Computed values

rVV10 gives rhombohedral iron indium gallium oxide (FeInGaO4) in R3m (remark: not the ground state) a density of states within about 0.2 eV of the Fermi level of 0.431 states/eV per atom, a spin polarisation near the Fermi level of -92.92 % and a largest spin moment on one atom of 3.637 μB.
r2SCAN+D4 gives cubic copper selenide (CuSe) in F-43m a density of states within about 0.2 eV of the Fermi level of 0.775 states/eV per atom and a mean Fermi velocity of 5.483 10⁵ m/s.
WC gives hexagonal Pd2Ge in P-62m (+3% biaxial strain in the (10-10) plane) a density of states within about 0.2 eV of the Fermi level of 0.244 states/eV per atom.
DFT-PBE gives B2 TaRu a density of states within about 0.2 eV of the Fermi level of 1.552 states/eV per atom and a mean Fermi velocity of 3.351 10⁵ m/s.